Calculated properties

CoNiGeSi (space group P21), (100) surface, 9.0 Å film; PBEsol; γ$_{surf}$: 1.1 J/m^2
HfSnO$_{4}$ (space group P2$_{1}$/m, no. 11), neutral Va$_{O}$ (next to 1 Hf and 3 Sn), 24 atoms per supercell, pure elements as reference; LDA; defect formation enthalpy ΔH$_{f}$: 4.8 eV
CoMgCr$_{4}$O$_{8}$ (space group F$\bar{4}$3m, no. 216), N$_{O}$ (next to 1 Co and 3 Cr), 12.5% N-doped; HSE06 (remark: not the ground state); computed widest band gap in the vicinity of the Fermi level: 1.904 eV; computed energy gap between occupied and unoccupied states: 1.319 eV; total spin moment m$_{s}$ of the cell: 14 Bohr magnetons; maximum spin magnetic moment on a single atom: 2.903 Bohr magnetons
InGaPAs (space group P3m1), (11-20) surface, 6.1 Å film; HSEsol; computed minimum direct band gap: 2.041 eV
Ti$_{4}$CN$_{3}$ (space group Cmmm, no. 65), neutral Va$_{N}$ (site 1 of 2), supercell size: 32 atoms; RPBE; DOS near E$_{F}$ (about ±0.4 eV): 0.365 states/eV per atom
hexagonal iron germanide(10$\bar{1}$0) (space group P6/mmm, no. 191), 5.7 Å thick film; LDA; DOS near E$_{F}$ (about ±0.2 eV): 0.698 states/eV per atom; spin polarisation of the electronic states near the Fermi level: -39.40 %; maximum spin magnetic moment on a single atom: 2.386 Bohr magnetons
RuAl$_{2}$(10$\bar{1}$0) (space group P$\bar{3}$m1, no. 164), 19.8 Å thick film; PBE (remark: doubtful: it includes the strain energy of another functional's geometry); γ$_{surf}$: 1.6 J/m^2
In$_{2}$AlSb$_{3}$ (space group P3m1, no. 156), neutral Al$_{i}$, 36 atoms per supercell, pure elements as reference; SevenNet-0 (machine-learned potential); defect formation enthalpy ΔH$_{f}$: 1.1 eV
EuMg$_{2}$Bi$_{2}$(0001) (space group P$\bar{3}$m1, no. 164), 15.3 Å thick film; PBEsol; work function φ: 3.1 eV
Mo$_{3}$CoB$_{3}$ (space group Cmcm, no. 63); PBEsol; a: 3.142 Å; b-axis length: 8.385 Å; cell length c: 10.69 Å
ordered RbCsSe$_{1.5}$S$_{1.5}$(010) (space group Cm, no. 8), 11.9 Å thick film; PBE; E$_{vac}$ − E$_{CBM}$: 3.4 eV
ordered NiP$_{0.5}$As$_{0.5}$(010) (space group C2/m, no. 12), 7.0 Å thick film; PBEsol; computed E$_{gap}$: 0.0 eV
BiSbSeTe$_{2}$ (space group Pm, no. 6), nanosheet, 1 ML; LDA; average electron effective mass: 0.10 m_e
NbWS$_{4}$ (space group P$\bar{6}$m2, no. 187), Cl$_{S}$ (next to 3 Nb), 6.25% Cl-doped; PBE; DOS near E$_{F}$ (about ±0.4 eV): 0.278 states/eV per atom
ordered NaMnAs$_{0.5}$Sb$_{0.5}$ (space group P4mm, no. 99); PBEsol; maximum spin magnetic moment on a single atom: 3.404 Bohr magnetons
Al$_{2}$O$_{3}$ (alumina), (0001)-cut slab, approximately 11 Å thick; PBEsol; E$_{vac}$ − E$_{CBM}$: 1.8 eV